{"compound": "Fe3CoNi8", "space_group": "P2/m", "method": "LDA", "net magnetization [Bohr magnetons per atom]": 1.18}
{"compound": "Br₂ClK₃", "space_group": "P-6m2", "system": "P-6m2 chemical order, 19% hetero-pairs", "method": "PET-OMAD-S (machine-learned potential)", "relative energy vs. the P-6m2 ordering with 38% heteroatomic pairs [meV atom⁻¹]": 1.792}
{"compound": "AuBiO₂", "space_group": "P4mm", "system": "constrained to the AgBiO₂ lattice", "method": "PBE+D3", "N(EF) [states/eV per atom]": 0.177, "mean Fermi velocity ⟨vF⟩ [10⁵ m/s]": 1.982}
{"compound": "Hf3TiNb2N6", "space_group": "P-3m1", "system": "+1.5% biaxial strain in the (0001) plane", "method": "r2SCAN", "strain along the (0001) plane normal [%]": -1.329}
{"compound": "Mg2Ag3In3", "space_group": "P-6m2", "method": "PBEsol", "mean density of states in a window of roughly ±0.2 eV centred on EF [states/eV per atom]": 0.297}
{"compound": "AlCu₃In₂O₆", "space_group": "P-3m1", "method": "MACE-MPA-0 (machine-learned potential)", "E_f [eV atom⁻¹]": -1.50}
{"compound": "alpha-As", "method": "vdW-DF-C09", "max. Γ phonon freq. (computed cell) [cm⁻¹]": 236.1}
{"compound": "awaruite (FeNi₃)", "observed": "C11 = 246 GPa (298 K), C12 = 148 GPa (298 K), C44 = 124 GPa (298 K)", "method": "PET-OMat-S (machine-learned potential)", "Voigt–Reuss–Hill shear modulus [GPa]": 95.16, "Hill Young's modulus EH [GPa]": 238.5, "elastic modulus C11 [GPa]": 237.9, "elastic modulus C12 [GPa]": 122.8, "elastic modulus C44 [GPa]": 133.3, "ν (Hill average)": 0.253}